DFT results

We ran HSE06-D3(BJ)//r²SCAN+rVV10 on the ligand transfer Cl* + Ga(CH3)3 → CH3* + GaCl(CH3)2, which hands CH3 to a top Cu atom (originally bonded to 3 Cl) on CuCl(110) (1.60 nm² cell) (remark: not checked against measurements; the whole slab distorted, so it may not be the real surface) and found that its adsorption energy before reaction (negative if bound) is -0.68 eV and its reaction energy (from the separated reactants to the separated products, in the surface's lowest form found) is 0.21 eV.
We ran rev-vdW-DF2 on CoCp2 adsorbed on Co/Si-terminated CoSi(100) precovered with 3.8 I per nm² (1.56 nm² cell) (remark: this method missed its lab check on clean surfaces; the search may have missed a lower arrangement of the layer) and found that its adsorption energy (negative if bound) is -2.23 eV and its change in adsorption energy from the clean surface (positive if weaker) is -0.83 eV.